DFT results

Compound & Space group & Case & Theory & Remark & Result \\
\hline
Sc₂Ni₂In & #127 & r2SCAN structure & r2SCAN + SOC & - & product ρλ of resistivity and mean free path (constant mean free path, along a) 25.7 ×10⁻¹⁶ Ω m²; product ρλ of resistivity and mean free path (constant mean free path, along c) 11.6 ×10⁻¹⁶ Ω m²; product ρλ of resistivity and mean free path (constant mean free path, from the conductivity's mean over directions) 18.3 ×10⁻¹⁶ Ω m² \\
NbPS & Immm & r2SCAN structure, axes a < b < c & LAK & - & product ρλ of resistivity and mean free path (constant mean free path, along a) 17.7 ×10⁻¹⁶ Ω m²; product ρλ of resistivity and mean free path (constant mean free path, along b) 19.9 ×10⁻¹⁶ Ω m²; product ρλ of resistivity and mean free path (constant mean free path, along c) 49.6 ×10⁻¹⁶ Ω m²; product ρλ of resistivity and mean free path (constant mean free path, from the conductivity's mean over directions) 23.6 ×10⁻¹⁶ Ω m² \\
Ni₂Si & #62 & - & LAK & not checked against measurements & product ρλ of resistivity and mean free path (constant mean free path, along a) 10.8 ×10⁻¹⁶ Ω m²; product ρλ of resistivity and mean free path (constant mean free path, along b) 11.8 ×10⁻¹⁶ Ω m²; product ρλ of resistivity and mean free path (constant mean free path, along c) 12.5 ×10⁻¹⁶ Ω m²; product ρλ of resistivity and mean free path (constant mean free path, averaged over directions) 11.7 ×10⁻¹⁶ Ω m² \\
SrRu₂P₂ & #139 & r2SCAN structure & LAK & - & product ρλ of resistivity and mean free path (constant mean free path, along a) 18.2 ×10⁻¹⁶ Ω m²; product ρλ of resistivity and mean free path (constant mean free path, along c) 25.7 ×10⁻¹⁶ Ω m²; product ρλ of resistivity and mean free path (constant mean free path, from the conductivity's mean over directions) 20.2 ×10⁻¹⁶ Ω m² \\
bcc Mg & - & - & LAK & not checked against measurements; the lattice has imaginary phonons at 295 K in one or more functionals & product ρλ of resistivity and mean free path (constant mean free path) 9.21 ×10⁻¹⁶ Ω m² \\
Sc₄NCl₆ & #55 & r2SCAN structure, axes c < a < b & DFT-r2SCAN & - & product ρλ of resistivity and mean free path (constant mean free path, along a) 496 ×10⁻¹⁶ Ω m²; product ρλ of resistivity and mean free path (constant mean free path, along b) 499 ×10⁻¹⁶ Ω m²; product ρλ of resistivity and mean free path (constant mean free path, along c) 17.1 ×10⁻¹⁶ Ω m²; product ρλ of resistivity and mean free path (constant mean free path, from the conductivity's mean over directions) 47.9 ×10⁻¹⁶ Ω m² \\
LaPt & #63 & r2SCAN structure, axes a < c < b & r2SCAN + SOC & - & product ρλ of resistivity and mean free path (constant mean free path, along a) 11.8 ×10⁻¹⁶ Ω m²; product ρλ of resistivity and mean free path (constant mean free path, along b) 20.0 ×10⁻¹⁶ Ω m²; product ρλ of resistivity and mean free path (constant mean free path, along c) 9.29 ×10⁻¹⁶ Ω m²; product ρλ of resistivity and mean free path (constant mean free path, from the conductivity's mean over directions) 12.4 ×10⁻¹⁶ Ω m² \\
TiRhSi & #62 & r2SCAN structure, axes b < a < c & DFT-r2SCAN & - & product ρλ of resistivity and mean free path (constant mean free path, along a) 21.3 ×10⁻¹⁶ Ω m²; product ρλ of resistivity and mean free path (constant mean free path, along b) 14.4 ×10⁻¹⁶ Ω m²; product ρλ of resistivity and mean free path (constant mean free path, along c) 12.7 ×10⁻¹⁶ Ω m²; product ρλ of resistivity and mean free path (constant mean free path, from the conductivity's mean over directions) 15.4 ×10⁻¹⁶ Ω m² \\
LaAuAl & #62 & r2SCAN structure, axes b < c < a & DFT-r2SCAN & - & product ρλ of resistivity and mean free path (constant mean free path, along a) 16.8 ×10⁻¹⁶ Ω m²; product ρλ of resistivity and mean free path (constant mean free path, along b) 17.2 ×10⁻¹⁶ Ω m²; product ρλ of resistivity and mean free path (constant mean free path, along c) 21.0 ×10⁻¹⁶ Ω m²; product ρλ of resistivity and mean free path (constant mean free path, from the conductivity's mean over directions) 18.2 ×10⁻¹⁶ Ω m² \\
Zr₅Sb₃P & #193 & r2SCAN structure & DFT-r2SCAN & - & product ρλ of resistivity and mean free path (constant mean free path, along a) 23.7 ×10⁻¹⁶ Ω m²; product ρλ of resistivity and mean free path (constant mean free path, along c) 14.2 ×10⁻¹⁶ Ω m²; product ρλ of resistivity and mean free path (constant mean free path, from the conductivity's mean over directions) 19.4 ×10⁻¹⁶ Ω m² \\
RhSn & P213 & r2SCAN structure & DFT-r2SCAN & - & product ρλ of resistivity and mean free path (constant mean free path) 46.6 ×10⁻¹⁶ Ω m² \\
SnMo6S8 & R-3 & r2SCAN structure & LAK & - & product ρλ of resistivity and mean free path (constant mean free path, along a) 37.5 ×10⁻¹⁶ Ω m²; product ρλ of resistivity and mean free path (constant mean free path, along c) 25.8 ×10⁻¹⁶ Ω m²; product ρλ of resistivity and mean free path (constant mean free path, from the conductivity's mean over directions) 32.6 ×10⁻¹⁶ Ω m² \\